First-principles data

crystal	space group	system	functional	result
Li3Cd2NbO6	Fddd	-	DD-r²SCANH with spin-orbit coupling	calculated band gap 5.2 eV
Li6ZnGeSi2Te2Se8	P21	-	r²SCAN+rVV10	volume 24 Å³ per atom
Ni16SnSi7O32	P-43m	-	r²SCAN+U	shear modulus 100 GPa; Young's modulus 259 GPa
Na2Ba4O5	R-3m	-	r²SCAN+rVV10	bulk modulus 72 GPa
Ba4PbAcIn2O10	P4/mmm	-	DFT-PBEsol	density 7.31 g/cm³; energy above competing phases 52 meV/atom; states at Fermi level 0.06 per eV per atom
TlNbO4	P2/c	-	DFT-r2SCAN	calculated band gap 2.6 eV
CaPtCu4	P-6m2	(11-20) surface plane	DFT-r2SCAN	work function 3.9 eV
LaTeI	Pnma	-	r²SCAN+rVV10	bulk modulus 42 GPa
Nb3Sn	P4/mmm	neutral Nb vacancy, Nb-rich	DFT-r2SCAN	formation energy -0.6 eV
InNbO4	P2/c	-	DFT-r2SCAN	formation energy -2.5 eV per atom
ordered Mg0.75Zn0.25O	I4/mmm	-	DFT-HSE06	calculated band gap 4.4 eV
CaLaPb6	Fm-3m	-	DFT-r2SCAN	volume 30 Å³ per atom